First-principles data

When BaMgZn2 [R3m] (uniaxially strained by -1% along [0001]) is calculated with HSE06 hybrid DFT, the volume is 28 Å³/atom.

When FePdRh [P4/nmm] is calculated with GGA-PBEsol, the volume is 13 Å³/atom.